Computed values

lone Cu adatom on an Cr-doped Cu(100) surface (1/4 of top-layer sites substituted) by RPBE (remark: the same calculation in r2SCAN+rVV10 missed its lab check on metal adatoms; the added element's arrangement is assumed) → adatom adsorption energy, E_ads = E(slab+atom) − E(slab) − E(atom) -2.562 eV
chain-C6 adsorbed on Rh(111), chain-C6: a chain of bare carbon atoms by RPBE//rev-vdW-DF2 (remark: the same calculation in rev-vdW-DF2 missed its lab check) → formation energy w.r.t. CH4(g) + H2(g) 12.00 eV